DFT results

crystal; space group; functional; bulk over shear modulus; longitudinal sound speed [km/s]; transverse sound speed [km/s]; mean sound speed [km/s]; Debye temperature [K]; minimum lattice thermal conductivity [W/(m K)]
BaCa₆O₁₇V₄; R3̄m, #166; r2SCAN; 2.35; 6.30; 3.28; 3.67; 452; 1.2
BaNi3(CO3)4; R32; r²SCAN+U; 2.93; 6.26; 3.03; 3.41; 461; 1.4
hexagonal O₃Pm₂; -; r2SCAN; 2.83; 5.25; 2.57; 2.89; 348; 0.95
CaO₆SnTe; P3̄1c, #163; r2SCAN; 1.94; 5.87; 3.25; 3.62; 453; 1.2